First-principles data

| crystal | case | method | remark | result |
|---|---|---|---|---|
| free-standing (211) slab of antipolar orthorhombic (Pbca) ZrO2 with 5 cation layers | Miller indices referred to a 10.1 × 5.3 × 5.1 Å cell, under +3% biaxial strain, clean surfaces | r2SCAN+rVV10 | not checked against measurements; the k-mesh can miss a band edge | ionization energy averaged over both surfaces 6.95 eV; average electron affinity (EA) of the top and bottom surfaces 2.67 eV; calculated E_g (counting any surface states) 4.28 eV |
| vacuum-separated HfO2 (001) slab containing 5 cation planes and constructed from the nonpolar orthorhombic structure (space group Pbcn) | indexed with a = 4.9 Å, b = 5.7 Å, c = 5.2 Å, no adsorbates | r2SCAN+rVV10 | the same calculation in HSE06 missed its lab check; the k-mesh can miss a band edge | bulk-referenced ionization potential (average of the two surfaces) 7.67 eV |
| isolated slab with 4 metal-atom layers built from bulk ferroelectric Pca21 Hf0.5Zr0.5O2 in the (100) orientation | polar axis: c, ordering: alternate Hf/Zr planes, surface substitution: O → 2 F, count on each face: 2 per 26 Å² cell | r2SCAN+rVV10 | the same calculation in HSE06 missed its lab check; the k-mesh can miss a band edge | ionisation energy I from bulk E_v at the surface with positive bound charge 9.40 eV; bulk-based ionization potential (IP) of the negative polar face 9.44 eV |
| (10-10)-cut slab of B4 (wurtzite, P63mc) ZnO with 4 cationic layers and vacuum on both sides | nothing adsorbed on either face | r2SCAN+rVV10 | not checked against measurements; the k-mesh can miss a band edge | ionization energy averaged over both surfaces 5.92 eV; average electron affinity (EA) of the top and bottom surfaces 4.68 eV; calculated E_g (counting any surface states) 1.24 eV |
| 10-cation-layer rutile (P42/mnm) TiO2(001) slab in vacuum | 2×2 slab, coverage of 4 H2O per 84 Å² on each face | one-shot HSE06 on r2SCAN+rVV10 orbitals and geometries | not checked against measurements; sensitive to the arrangement of H; the k-mesh can miss a band edge | ionization energy averaged over both surfaces 7.42 eV |
| free-standing α-Al2O3(11-20) slab (corundum, R-3c) with 4 cation layers | indexed with a = 4.8 Å, b = 4.8 Å, c = 13.0 Å, no adsorbates | r2SCAN+rVV10 | not checked against measurements; the k-mesh can miss a band edge | ionization energy averaged over both surfaces 7.25 eV; average electron affinity (EA) of the top and bottom surfaces 3.29 eV; calculated E_g (counting any surface states) 3.96 eV |